Calculated properties

Task: estimate the PBEsol ΔSCF on r2SCAN+rVV10 geometries result for a P atom (bonded to 4 Cu of the surface) of reacted PCl3 (split into P (on Cu) and 3 × Cl (on Cu)) on bare (111)-oriented copper surface (1.14 nm⁻² coverage) (remark: not checked against measurements; other products may be lower).
Answer: P 2p3/2 binding energy shift relative to P bonded to 3 Cl in gas-phase PCl3, with the work function of the adsorbate-free surface added -6.74 eV

Q: What does PBEsol ΔSCF on r2SCAN+rVV10 geometries give for a P atom (in PH2; bonded to 2 H, and to 3 Ru of the surface) of reacted PH3 (split into PH2 (on Ru) and H (on Ru)) on Ru(0001), with a quarter layer of O in hcp hollows (2×2) (coverage 0.99 per nm²) (remark: not checked against measurements; other products may be lower)?
A: The P 2p3/2 binding energy shift relative to P bonded to 3 H in gas-phase PH3, with the work function of the adsorbate-free surface added is -2.17 eV.

Task: estimate the RPBE ΔSCF on r2SCAN+rVV10 geometries result for a P atom (in PH2; bonded to 2 H, and to 2 Si of the surface) of reacted PH3 (split into PH2 (on Si) and H (on Si)) on clean NiSi(010) (Pnma setting, b the shortest axis) (0.89 nm⁻² coverage) (remark: not checked against measurements; the thin slab distorts; the surface is metastable, as it has a lower form; other products may be lower).
Answer: P 2p3/2 binding energy shift relative to P bonded to 3 H in gas-phase PH3, with the work function of the adsorbate-free surface added -2.22 eV